Computed values

Task: estimate the r2SCAN+rVV10 result for perovskite BaZrO3 with 1 Sc for Zr and 1 Nb for Zr in 8 formula units (lowest arrangement found, stress-free, space group C2/m) (remark: not checked against measurements; its symmetry isn't settled).
Answer: effective coordination number of Zr 6, maximum atomic displacement of Zr relative to its ideal position 0.00 Å, mean Nb–X distance (X = bonded atom) 2.006 Å, shortest nearest-neighbour bond length at Nb sites 1.983 Å, effective coordination number of Nb 6 and maximum atomic displacement of Nb relative to its ideal position 0.00 Å